Q: What does r2SCAN on HSE06 geometries give for Os substituting for Ti (Os_Ti) in tetragonal strontium titanate (I4/mcm) (charge +1, spin 3/2, about C1 symmetry, nucleus: O with 1 Os at 1.93 Å, 1 Ti at 2.05 Å and 2 Sr at 2.66 to 2.76 Å, 1.93 Å from the atom with the most spin, mean of 2 alike) (remark: some of the distortion may be the host's own)?
A: The electric quadrupole interaction constant eQV_zz/h of O-17 is -3.88 MHz and the net unpaired spin inside the atomic Voronoi polyhedron is 0.167 electrons.

Q: What does PBEsol (partly with r2SCAN force constants) + T-matrix give for Sn on Mg's site in MgO (Fm-3m) (charge +2) (remark: not checked against measurements; the defect's scattering is probably a little low; a charged defect's resonance can depend on the cell's size)?
A: The lowest phonon resonance frequency (sharp or broad resonance) in the scattering phase shifts is 5.0 THz.

Q: What does r2SCAN on HSE06 geometries give for C substituting for N adjacent to Mg substituting for Al (C_N–Mg_Al) in wurtzite aluminum nitride (charge 0, spin 1, about Cs symmetry, nucleus: N with 4 Al at 1.87 to 1.92 Å, 3.11 Å from the atom with the most spin, mean of 2 alike) (remark: the ground state is unsure; in a test radical the isotropic part was over 25% off the all-electron value)?
A: The isotropic ¹⁴N hfcc is 2.68 MHz and the axial part b of the ¹⁴N hyperfine interaction (A∥ = a_iso + 2b) is 1.92 MHz.

Q: What does DD-PBE0 on HSE06 geometries give for Ru on Si's site in 4H-SiC (P63mc) (4H polytype, charge -1, spin 1/2, on the hexagonal site of Si, about Cs symmetry)?
A: The spin population summed over all C atoms is 0.31 electrons, the spin population summed over all Ru atoms is 0.42 electrons and the spin population summed over all Si atoms is 0.27 electrons.

Task: estimate the RPBE ΔSCF on r2SCAN+rVV10 geometries result for a C atom (bonded to 2 H, O and C; C-O 1.47 Å, C-C 1.51 Å; one of 2 alike) of intact adsorbed Si(OEt)4 on Mo(110), with half a layer of O in threefold hollows (2×1) (coverage 0.89 per nm²) (remark: its lab check passed, but had no case like this; at best metastable, as a reacted form is lower).
Answer: C 1s core-level binding energy relative to E_F (calibrated against one experimental peak) 286.37 eV

Task: estimate the optB88-vdW//rev-vdW-DF2 result for MeCp-covered Ir(100) (slab cell with a surface area of 1.86 nm²) (remark: not checked against measurements).
Answer: average formation energy per adsorbed species at 0.5 per square nanometre, relative to CH4 and H2 in the gas phase 3.39 eV, average formation energy per adsorbed species at 1.1 per square nanometre, relative to CH4 and H2 in the gas phase 3.45 eV, average formation energy per adsorbed species at 1.6 per square nanometre, relative to CH4 and H2 in the gas phase 3.49 eV, average formation energy per adsorbed species at 2.1 per square nanometre, relative to CH4 and H2 in the gas phase 3.53 eV and average formation energy per adsorbed species at 2.7 per square nanometre, relative to CH4 and H2 in the gas phase 3.63 eV

Task: estimate the r2SCAN-D4//ωB97X-D3(BJ) result for the gas-phase reaction Mo(NH2)2Cl2 + NH3 → Mo(NH2)3Cl + HCl (remark: the same calculation in ωB97M-V missed its lab check on transition metals' reaction enthalpies).
Answer: ΔH of reaction at 298 K 76.6 kJ/mol

Task: estimate the r2SCAN result for an O atom (bonded to 1 In and 3 Ga; 3.50 Å from the defect) at interstitial H (charge -1; as a hydroxyl; nearest metals Ga at 2.5 Å, Ga at 2.5 Å, Ga at 2.7 Å, Ga at 2.9 Å and Zn at 2.9 Å) in a-In–Ga–Zn–O with cation ratio In:Ga:Zn = 1:4:1 (remark: not checked against measurements; a learned potential made the glass; metals trap two of the electrons, and in HSE06 such forms are almost never as stable as charge +1; includes a lasting rearrangement of the glass; without the cell's charged background, about 0.2 eV higher per unit of positive charge; with the core hole its sign may differ).
Answer: initial-state O 1s core-level shift (CLS) from the mean O binding energy in the defect-free film -0.15 eV and initial-state oxygen 1s core-electron binding energy minus that of the same atom without the defect -0.13 eV

Task: estimate the r2SCAN ΔSCF on r2SCAN+rVV10 geometries result for an O atom (in CHO2; bonded to C, and to 2 Hf of the surface) of reacted HCOOH (split into CHO2 (on Hf) and H (on N)) on aminated m-HfO2(001) with 3.8 bridging NH2/nm² and 3.8 bridging OH/nm² (coverage 0.95 × 10¹⁴ cm⁻²) (remark: not checked against measurements; the surface is metastable, as it has a lower form; other products may be lower).
Answer: O 1s BE shift (reference: O attached to C in HCOOH vapor) -1.72 eV, initial-state contribution to the O 1s core-level shift relative to O bonded to C in gas-phase HCOOH 0.49 eV and final-state contribution to the O 1s core-level shift relative to O bonded to C in gas-phase HCOOH -2.21 eV

Q: What does ωB97X-D3(BJ) give for the transition state of the gas-phase ligand metathesis of Si(OCH3)4 with Zn(C2H5)2 yielding Si(CH2CH3)(OCH3)3 and Zn(C2H5)(CH3O) (on the S = 0 spin surface)?
A: The distance between the Si and O atoms of the bond being broken is 1.69 Å, the Mayer bond index of the breaking Si···O bond is 0.92, the distance between the Zn and C atoms of the bond being broken is 2.10 Å, the Mayer bond index of the breaking Zn···C bond is 0.54, the length of the forming Si–C bond is 2.30 Å and the Mayer bond order of the forming Si-C bond is 0.61.

Task: estimate the r2SCAN ΔSCF on r2SCAN+rVV10 geometries result for an N atom (bonded to 2 C and Si) of intact adsorbed SiH3(NMe2) on Ru(0001) with 1 ML of H in fcc sites (coverage 0.99 × 10¹⁴ cm⁻²) (remark: its lab check passed, but had no case like this).
Answer: N 1s core-level binding energy relative to E_F (calibrated against one experimental peak) 398.52 eV

Q: What does r2SCAN on r2SCAN+rVV10 geometries give for a vacuum-separated Hf0.5Zr0.5O2 (100) slab containing 12 cation planes and constructed from the tetragonal structure (space group P42/nmc) (pristine surface, alternating planes of hafnium and zirconium, indexed using lattice parameters 3.6, 3.6 and 5.2 Å) (remark: not checked against measurements)?
A: The E_surf (mean of both faces) is 1.4 J/m² and the absolute difference in E_vac between the top and bottom surfaces is 0.01 eV.

Task: estimate the rev-vdW-DF2 on r2SCAN+rVV10 geometries result for the reaction La-O + NH3 → La-NH2 + H-O of one molecule with one La-O bond in La2Si2O7 (amorphous) (one representative scissile bond (2.43 Å), attacked La centre bound to 8 O, leaving-group O bound to 1 Si and 2 La at 108° and 157° to the scissile bond) (remark: barely checked against measurements; a learned potential made the glass; other bonds change too; probably about 0.2 eV too low, to judge by coupled cluster on molecules; the search is unsure in glasses with a metal; a higher saddle may lie on the way).
Answer: E_a (from the molecule's lowest state next to the bond) 0.45 eV

Q: What does LC-ωPBE-D3(BJ)/SMD//B3LYP-D4 give for the reaction of aqueous HF2⁻ with Si(SiH3)3-Cl (a cluster model of Si after halogen etching) that breaks the Si-Cl bond (1 extra explicit H2O, etchant concentration 1 mol/L, stepwise via adduct) (remark: this method missed its lab check; with so few waters the separated reactants lie too high, so the etchant seems too reactive)?
A: The Gibbs free energy of the reactant complex relative to the separated reactants at 25 °C is 22.3 kJ/mol, the Gibbs energy of activation Δ‡G for TS1 measured from the isolated reactants (formation of the Si-F bond, 25 °C) is 26.0 kJ/mol, the Gibbs energy of the addition intermediate at 25 °C measured from the isolated reactants is 2.0 kJ/mol and the relative Gibbs energy of the post-reaction complex (25 °C, separated reactants as zero) is -9.0 kJ/mol.

Task: estimate the HISS result for F substituting for O adjacent to Li substituting for Zn (F_O–Li_Zn) in IGZO (P2/m) (cation-ordered cell, O site with 3 In + 1 Zn neighbours and average bond length 2.12 Å, M = 2 μB at charge +2, M = 1 μB at charge +1) (remark: such values missed their lab check).
Answer: effective phonon frequency ħΩ for charge state +2 in the +2/+1 configuration coordinate diagram 31 meV, Franck–Condon shift d_FC in charge state +1, from the geometry of charge state +2 1.43 eV, Huang–Rhys factor S for relaxation in charge state +1 from the geometry of charge state +2 38, effective phonon frequency ħΩ for charge state +1 in the +2/+1 configuration coordinate diagram 35 meV and emission bandwidth at 0 K for electron capture by a center of charge +2 0.56 eV

Q: What does HSE06 give for a Ga atom (bonded to 3 N at 1.94 to 1.97 Å; 1.9 Å from the defect's centre; 4.0 Å into the GaN from the interface at the N face (000-1) of GaN) at an N vacancy (charge +1; 3.3 Å into the GaN from the interface at the N face (000-1) of GaN) in a stack of Si3N4 on the polar faces of GaN (remark: one small model of the interface)?
A: The q_Ga (IAO, ground state) is 0.62 e.